Simulation summary

## Ba2Pd4SbBi3 (space group C222), Cd substituting for Pd (site 2 of 3), 1 in 12
HSE06 results
density of states within about 0.4 eV of the Fermi level: 0.401 states/eV per atom

## intermetallic Pd5Zn (space group P4/mmm, #123)
BEEF-vdW results
density of states within about 0.4 eV of the Fermi level: 1.207 states/eV per atom